elemental silicon (space group #227), Si-site Mn impurity at the 90-degree Shockley partial dislocation, Burgers vector 1/6⟨112⟩, line along ⟨110⟩, glide plane (111), core structure: glide set, with the double-period reconstruction, one defect per 15.4 Å of line; r2SCAN; d_NN(Mn) at the dislocation core, q = -1: 2.36 Å; Löwdin atomic charge of Mn at the dislocation core (defect charge state -1): 0.90 e; Hirshfeld moment on the Mn atom at the dislocation core (q = -1): 3.74 μ_B; distance of the lowest-energy site from the dislocation core centre, charge state -1: 0.7 Å; excess Voronoi volume of its most stable site in the clean dislocation core, for charge state -1: 2.2 %
interstitial Mn impurity in carbon-doped silicon oxide (SiCOH) with 2 CH3 per 3 Si, charge +2 e, most stable site in each amorphous cell, cell-averaged; r2SCAN (remark: this method missed its lab check; the glass is a bond-switching model); shortest Mn–X distance (X = any atom): 2.12 Å
indium monophosphide (space group #216), Mn substituting for In at the P core of the full 60° dislocation, Burgers vector 1/2⟨110⟩, line along ⟨110⟩, glide plane (111), core structure: glide set, with a 5/7 ring and a single period, one defect per 16.7 Å of line; r2SCAN; d_NN(Mn) at the dislocation core, q = +2: 2.39 Å; Löwdin atomic charge of Mn at the dislocation core (defect charge state +2): 1.06 e; Hirshfeld moment on the Mn atom at the dislocation core (q = +2): 4.01 μ_B; distance of the lowest-energy site from the dislocation core centre, charge state +2: 1.6 Å; excess Voronoi volume of its most stable site in the clean dislocation core, for charge state +2: -2.5 %